| Compound | Space group | Functional | Remark | Bulk over shear modulus | Longitudinal sound speed [km/s] | Transverse sound speed [km/s] | Mean sound speed [km/s] | Debye temperature [K] | Minimum lattice thermal conductivity [W/(m K)] |
|---|---|---|---|---|---|---|---|---|---|
| monoclinic Ir₃S₄ | C2/m | r2SCAN | metallic, and in good metals electrons carry most of the heat | 1.91 | 5.50 | 3.05 | 3.40 | 401 | 1.0 |
| trigonal BaIn₂Ge₂ | P-3m1 | r2SCAN | metallic, and in good metals electrons carry most of the heat | 1.69 | 3.73 | 2.14 | 2.38 | 232 | 0.48 |
| triclinic MgMn₄Si₈O₂₂ | P1 | r2SCAN+U | - | 1.78 | 6.51 | 3.69 | 4.11 | 538 | 1.5 |
| trigonal Zr(HPO₃)₂ (zirconium phosphite) | P-3m1 | r2SCAN+rVV10 | - | 1.62 | 5.17 | 3.01 | 3.34 | 431 | 1.2 |